DFT results

Crystal & System & Method & Remark & Gallium-69 hyperfine parameter along the principal axis of weakest coupling [MHz] & Middle principal value of A(⁶⁹Ga) by magnitude [MHz] & Principal value of A(⁶⁹Ga) with the greatest magnitude [MHz] \\
\hline
alpha-GaN & defect pair of a vacant gallium site and hydrogen at an interstitial site, charge +1, spin 3/2, about Cs symmetry, nucleus: Ga with 4 N at 1.93 to 1.94 Å, 1.94 Å from the atom with the most spin, mean of 2 alike, the lower in isotropic coupling's size of 2 such & HSE06 & a state with opposed spins is lower; the ground state is unsure; the isotropic part lacks core polarization & -34.6 & -34.9 & -35.8 \\